Calculated properties

Compound & Symmetry & Case & Method & Remark & Result \\
\hline
X2 phase Y2SiO5 & - & (110)-oriented surface, top layer SiO2, then O, from the bulk band edges & r2SCAN & - & electron affinity χ 1.56 eV \\
AlCa3N3 & P21/c, #14 & N vacancy (VN), site multiplicity 4, Wyckoff letter e, coordinates 0.34 0.07 0.68 & HSE06 & - & triple donor level (+3/+2) above Ev 0.41 eV; triple donor level (+3/+2) below Ec 3.23 eV; double donor level (+2/+1) above Ev 1.20 eV; double donor level (+2/+1) below Ec 2.44 eV; donor level (+1/0) above Ev 3.24 eV; donor level (+1/0) below Ec 0.40 eV \\
GaLaSrO4 & I4mm, #107 & Ga vacancy (VGa) & r2SCAN with HSE06 band edges & - & triple acceptor level (-2/-3) above Ev 1.92 eV; triple acceptor level (-2/-3) below Ec 2.87 eV \\
Mo2ZnO4 & Fd-3m, #227 & (110)-oriented surface, top layer MoO1.5 (out of MoO2), then ZnMoO2, from the bulk band edges & r2SCAN+U & - & electron affinity χ 2.06 eV \\
AlGaCu2Te4 & I-4, #82 & Co dopant on a Cu site (CoCu), multiplicity 2, Wyckoff letter c, fractional position 0, 0.5, 0.25 & r2SCAN+rVV10 with HSE06 band edges & - & ZPL (e⁻ capture at q = +1) 1.10 eV; lattice relaxation energy for electron capture by the +1 charge state 0.14 eV; mean energy of the phonons coupled to electron capture by a center of charge +1 20 meV; S (Huang–Rhys, lower bound) for e⁻ capture at q = +1 7.1; classical barrier for nonradiative electron capture in the +1 charge state 1.67 eV; emission peak energy for radiative electron capture in charge state +1 0.96 eV \\
m-HfO2 & - & Ca-Al pair (CaHf–AlHf) & HSE06 & the host may rearrange around Al_Hf–Ca_Hf(0); shallow levels aren't counted & q_max (most positive stable charge) 0 e \\
In3La5Ca & P-62m, #189 & (10-11)-oriented surface, top layer a half-occupied layer of LaIn, then La & r2SCAN & - & surface energy per unit area 0.91 J m⁻² \\
MnSiO3 clinopyroxene & - & (100)-oriented surface, top layer a half-occupied layer of Mn, then 2 O, O and Si, from the bulk band edges & r2SCAN+U & - & valence band maximum below the vacuum level 4.14 eV \\